Simulation summary

| crystal | case | theory | remark | d(H–Br) of the reacting pair at the TS [Å] | d(Mo–O) of the reacting pair at the TS [Å] | d(O–H) of the reacting pair at the TS [Å] | d(Mo–Br) of the reacting pair at the TS [Å] |
|---|---|---|---|---|---|---|---|
| amorphous SiO2 with 4.1 OH per nm² | reaction O-H* + MoO2Br2 → O-MoO2Br* + HBr at a full inhibitor layer of (dimethylamino)trimethylsilane (bound by SiMe3(NMe2) + H* → SiC3H9* + C2H7N; 2.8 per nm²), 1.45 nm² cell | r2SCAN+rVV10 | one patch of a glass that a learned potential made; the slab has a lower form | 1.64 | 1.99 | 1.26 | 3.21 |
| amorphous Al2O3 surface bearing 7.2 OH groups per nm² | reaction O-H* + MoO2Br2 → O-MoO2Br* + HBr at a full inhibitor layer of bis(dimethylamino)dimethylsilane (bound by SiMe2(NMe2)2 + H* → SiC4H12N* + C2H7N; 1.8 per nm²), 1.11 nm² cell | r2SCAN+rVV10 | an unconfirmed saddle; one patch of a glass that a learned potential made; the slab has a lower form | 1.43 | 1.83 | 2.15 | 3.85 |